Simulation summary

| formula | symmetry | system | theory | result | experiment |
|---|---|---|---|---|---|
| Ti4MoNi3 intermetallic | P4/mmm | - | r²SCAN | density 6.88 g/cm³; cohesive energy 5.08 eV/atom; states at Fermi level 0.898 per eV per atom | - |
| Ge5C2F2 | P-3m1 | - | r2SCAN+rVV10 | density 4.38 g/cm³; energy above competing phases 109 meV/atom; cohesive energy 4.80 eV/atom; states at Fermi level 0.03 per eV per atom | - |
| scandium magnesium silicide Sc5MgSi | P-1 | - | r²SCAN | density 2.90 g/cm³; energy above competing phases 75 meV/atom; cohesive energy 4.03 eV/atom; states at Fermi level 0.80 per eV per atom | - |
| PrScCdH7 | C2/m | no spin | r2SCAN+rVV10 | density 5.07 g/cm³; states at Fermi level 0.032 per eV per atom | - |
| silver gallium arsenide AgGa2As | P4/mmm | - | r2SCAN+rVV10 | density 7.36 g/cm³; energy above competing phases 321 meV/atom; cohesive energy 2.98 eV/atom; states at Fermi level 0.37 per eV per atom | - |
| yttrium tantalum sulfide Y2TaS5 | P-3 | - | r2SCAN+rVV10 | density 4.62 g/cm³; energy above competing phases 53 meV/atom; cohesive energy 5.97 eV/atom | - |
| AgRuS3 | Pca21 | - | r2SCAN+rVV10 | density 6.12 g/cm³; energy above competing phases 79 meV/atom; cohesive energy 4.22 eV/atom; states at Fermi level 0.04 per eV per atom | - |
| phosphorus(V) sulfide | C2 | - | r2SCAN+rVV10 | density 2.28 g/cm³; energy above competing phases 33 meV/atom; cohesive energy 3.39 eV/atom | P2S5 (P-1): density 2.08 g/cm³ |